First-principles data

AlMo₆ (C2/m) by r2SCAN → volume 15.5 Å³ per atom
FrICl2 (R-3m) by SG4 → volume 36.5 Å³ per atom
Sc8Mg3ZnGa4 (Pm-3m) by r2SCAN → volume 19.8 Å³ per atom
Fr2Cs2CuBr3 (Cmmm) by r2SCAN → volume 50.6 Å³ per atom